Calculated properties

When CdZn3S3Te in P3m1 is calculated with Stillinger-Weber (force field), the compression modulus is 93 GPa.
When Y2Al5In in I4/mmm is calculated with r²SCAN+SOC, the compression modulus is 77 GPa.